DFT results

According to DFT-r2SCAN, the 12 non-hydroxyl O atoms (those within 4 Å of the defect) at interstitial H (charge +1; as a hydroxyl; nearest metals Zn at 2.3 Å, Zn at 2.3 Å, Zn at 2.6 Å, Zn at 2.6 Å and Zn at 2.7 Å) in amorphous oxide of In and Zn in the atomic ratio 1:5 (remark: not checked against measurements; a learned potential made the glass; without the cell's charged background, about 0.2 eV higher per unit of positive charge) has an initial-state contribution to the mean oxygen 1s binding-energy shift from the same atoms in the absence of the defect of -0.05 eV.
At the DFT-r2SCAN level, the 17 O atoms (those within 4 Å of the defect) at an O vacancy holding two H (charge 0; as two H on metals; the missing O was bonded to 4 In; nearest metals In at 2.1 Å, In at 2.3 Å, In at 2.4 Å, In at 2.8 Å and Zn at 3.7 Å) in amorphous oxide of In and Zn in the atomic ratio 2:1 (remark: not checked against measurements; a learned potential made the glass) shows an initial-state contribution to the mean oxygen 1s binding-energy shift from the same atoms in the absence of the defect of 0.01 eV.
At the DFT-r2SCAN level, the 12 O atoms (those within 4 Å of the defect) at an O vacancy holding one H (charge +1; as H on metal; the missing O was bonded to 2 In and 2 Zn; nearest metals Zn at 1.7 Å, In at 2.0 Å, In at 2.6 Å, Zn at 2.8 Å and Zn at 3.0 Å) in amorphous indium gallium zinc oxide with an atomic ratio of In:Ga:Zn = 5:1:6 (remark: not checked against measurements; a learned potential made the glass; without the cell's charged background, about 0.2 eV higher per unit of positive charge) shows an initial-state contribution to the mean oxygen 1s binding-energy shift from the same atoms in the absence of the defect of 0.06 eV.
At the DFT-r2SCAN level, the 12 O atoms (those within 4 Å of the defect) at an O vacancy holding one H (charge -1; as H on metal; the missing O was bonded to 3 In; nearest metals In at 1.7 Å, In at 2.0 Å, In at 2.3 Å, In at 2.9 Å and Zn at 3.4 Å) in amorphous In-Zn oxide (In:Zn = 5:1) (remark: not checked against measurements; a learned potential made the glass; the structure isn't a minimum in HSE06; it may ionize in a larger cell; metals trap two of the electrons, and in HSE06 such forms are almost never as stable as charge +1; without the cell's charged background, about 0.2 eV higher per unit of positive charge) shows an initial-state contribution to the mean oxygen 1s binding-energy shift from the same atoms in the absence of the defect of -0.12 eV.
According to DFT-r2SCAN, the 11 O atoms (those within 4 Å of the defect) at an O vacancy (charge +2; the missing O was bonded to 1 In and 2 Zn; nearest metals Zn at 1.9 Å, Zn at 2.2 Å, Zn at 2.6 Å, In at 3.0 Å and In at 3.4 Å) in amorphous indium gallium zinc oxide with an atomic ratio of In:Ga:Zn = 1:1:4 (remark: not checked against measurements; a learned potential made the glass; without the cell's charged background, about 0.2 eV higher per unit of positive charge) has an initial-state contribution to the mean oxygen 1s binding-energy shift from the same atoms in the absence of the defect of -0.12 eV.
According to DFT-r2SCAN, the 19 O atoms (those within 4 Å of the defect) at an O vacancy with one H 2.7 Å away (charge -1; as H on metal; the missing O was bonded to 1 In and 2 Zn; the metals nearest to the vacant site are Zn at 1.2 Å, Zn at 1.8 Å, In at 2.3 Å, Ga at 2.9 Å and Ga at 2.9 Å) in amorphous InGaZnO4 (remark: not checked against measurements; a learned potential made the glass; metals trap two of the electrons, and in HSE06 such forms are almost never as stable as charge +1; without the cell's charged background, about 0.2 eV higher per unit of positive charge) has an initial-state contribution to the mean oxygen 1s binding-energy shift from the same atoms in the absence of the defect of -0.07 eV.
According to DFT-r2SCAN, the 16 O atoms (those within 4 Å of the defect) at an O vacancy with one H 2.8 Å away (charge -1; as H on metal; the missing O was bonded to 3 Ga; the metals nearest to the vacant site are Ga at 1.5 Å, Ga at 1.6 Å, Ga at 2.3 Å, Ga at 2.9 Å and Ga at 3.1 Å) in amorphous oxide of Ga and Zn in the atomic ratio 5:1 (remark: not checked against measurements; a learned potential made the glass; metals trap two of the electrons; without the cell's charged background, about 0.2 eV higher per unit of positive charge) has an initial-state contribution to the mean oxygen 1s binding-energy shift from the same atoms in the absence of the defect of -0.12 eV.
According to DFT-r2SCAN, the 13 O atoms (those within 4 Å of the defect) at interstitial H (charge -1; as H on metal; nearest metals In at 1.8 Å, In at 2.1 Å, In at 3.1 Å, Ga at 3.3 Å and Ga at 3.3 Å) in amorphous oxide of In and Ga in the atomic ratio 1:1 (remark: not checked against measurements; a learned potential made the glass; usually not the lowest form at this charge; includes a lasting rearrangement of the glass; without the cell's charged background, about 0.2 eV higher per unit of positive charge) has an initial-state contribution to the mean oxygen 1s binding-energy shift from the same atoms in the absence of the defect of 0.03 eV.
According to DFT-r2SCAN, the 12 non-hydroxyl O atoms (those within 4 Å of the defect) at interstitial H (charge +1; as a hydroxyl; nearest metals Ga at 2.3 Å, Ga at 2.3 Å, Ga at 2.5 Å, Ga at 2.5 Å and Ga at 3.1 Å) in glassy Ga₂O₃ (remark: not checked against measurements; a learned potential made the glass; without the cell's charged background, about 0.2 eV higher per unit of positive charge) has an initial-state contribution to the mean oxygen 1s binding-energy shift from the same atoms in the absence of the defect of 0.08 eV.
According to DFT-r2SCAN, the 15 O atoms (those within 4 Å of the defect) at an O vacancy holding two H (charge 0; as two H on metals; the missing O was bonded to 2 In and 2 Zn; nearest metals Zn at 1.9 Å, In at 2.4 Å, Zn at 2.6 Å, In at 2.8 Å and Zn at 3.0 Å) in amorphous oxide of In and Zn in the atomic ratio 1:2 (remark: not checked against measurements; a learned potential made the glass) has an initial-state contribution to the mean oxygen 1s binding-energy shift from the same atoms in the absence of the defect of 0.00 eV.
According to DFT-r2SCAN, the 13 O atoms (those within 4 Å of the defect) at an O vacancy with one H 2.3 Å away (charge -1; as H on metal; the missing O was bonded to 2 Ga and 1 Zn; the metals nearest to the vacant site are Zn at 1.2 Å, Ga at 1.7 Å, Ga at 2.5 Å, Ga at 3.0 Å and Ga at 3.1 Å) in amorphous oxide of Ga and Zn in the atomic ratio 2:1 (remark: not checked against measurements; a learned potential made the glass; metals trap two of the electrons; without the cell's charged background, about 0.2 eV higher per unit of positive charge) has an initial-state contribution to the mean oxygen 1s binding-energy shift from the same atoms in the absence of the defect of -0.19 eV.
According to DFT-r2SCAN, the 14 non-hydroxyl O atoms (those within 4 Å of the defect) at interstitial H (charge -1; as a hydroxyl; nearest metals Ga at 2.3 Å, Ga at 2.7 Å, Ga at 2.7 Å, Ga at 2.7 Å and In at 2.8 Å) in amorphous oxide of In and Ga in the atomic ratio 1:5 (remark: not checked against measurements; a learned potential made the glass; metals trap two of the electrons, and in HSE06 such forms are almost never as stable as charge +1; includes a lasting rearrangement of the glass; without the cell's charged background, about 0.2 eV higher per unit of positive charge) has an initial-state contribution to the mean oxygen 1s binding-energy shift from the same atoms in the absence of the defect of -0.02 eV.
At the DFT-r2SCAN level, the 14 O atoms (those within 4 Å of the defect) at an O vacancy holding one H (charge +1; as H on metal; the missing O was bonded to 3 In; nearest metals In at 2.2 Å, In at 2.5 Å, In at 2.6 Å, In at 2.8 Å and Ga at 3.0 Å) in amorphous In-Ga oxide (In:Ga = 3:1) (remark: not checked against measurements; a learned potential made the glass; without the cell's charged background, about 0.2 eV higher per unit of positive charge) shows an initial-state contribution to the mean oxygen 1s binding-energy shift from the same atoms in the absence of the defect of 0.05 eV.
At the DFT-r2SCAN level, the 13 O atoms (those within 4 Å of the defect) at an O vacancy (charge +2; the missing O was bonded to 2 In and 2 Zn; nearest metals In at 2.4 Å, In at 2.4 Å, Zn at 2.6 Å, Zn at 3.4 Å and Zn at 3.5 Å) in amorphous indium gallium zinc oxide with an atomic ratio of In:Ga:Zn = 2:1:3 (remark: not checked against measurements; a learned potential made the glass; without the cell's charged background, about 0.2 eV higher per unit of positive charge) shows an initial-state contribution to the mean oxygen 1s binding-energy shift from the same atoms in the absence of the defect of 0.22 eV.
At the DFT-r2SCAN level, the 11 non-hydroxyl O atoms (those within 4 Å of the defect) at interstitial H (charge +1; as a hydroxyl; nearest metals In at 2.6 Å, In at 2.7 Å, In at 2.7 Å, In at 2.9 Å and In at 2.9 Å) in amorphous In2O3 (remark: not checked against measurements; a learned potential made the glass; without the cell's charged background, about 0.2 eV higher per unit of positive charge) shows an initial-state contribution to the mean oxygen 1s binding-energy shift from the same atoms in the absence of the defect of 0.14 eV.